Compound	Case	Functional	Remark	r(O–O) [Å]	Wavenumber of the highest harmonic normal mode of the defect in a frozen host [cm^-1]	Average Bader charge of those O atoms [e]
molecular O2 at an interstitial site in a-InGaZnO4 generated with a cooling rate of 3 K/ps	charge -1, as a superoxide ion, with O bonded to Zn at 2.13 Å, and O bonded to Zn at 2.11 Å	DFT (r2SCAN)	a learned potential made the glass	1.323	1189	-0.40